Computed values

Compound	System	Functional	Remark	Result
C2H2(ads) → 2 CH(ads) on Rh(111) with 15.9 preadsorbed Zn atoms per nm²	1.01 nm² cell	harmonic transition-state theory on r2SCAN+rVV10//rev-vdW-DF2	the same calculation in rev-vdW-DF2 missed its lab check on clean surfaces' barriers; the saddle has no imaginary mode on a rigid slab; the slab's lower magnetic state isn't used	decadic logarithm of the forward rate coefficient in s⁻¹ at 200 °C -11.4; decadic logarithm of the forward rate coefficient in s⁻¹ at 300 °C -7.2; decadic logarithm of the forward rate coefficient in s⁻¹ at 400 °C -4.2; log10 of the reverse reaction rate per site in s⁻¹ at unit coverages and 300 °C 10.4; log10 of the fraction of gas-phase collisions with the surface that lead to reaction at 300 °C -15.9
the reaction MoHF4* + H* → MoF4* + H2* on Mo(110)	-	harmonic transition-state theory on optB88-vdW//rev-vdW-DF2	the same calculation in rev-vdW-DF2 missed its lab check on barriers; only an estimate, as no saddle converged	log10 k_fwd (s⁻¹ per site, unit coverages) at 200 °C -6.8; log10 k_fwd (s⁻¹ per site, unit coverages) at 300 °C -3.4; log10 k_fwd (s⁻¹ per site, unit coverages) at 400 °C -1.1; log10 of the reverse reaction rate per site in s⁻¹ at unit coverages and 300 °C 0.0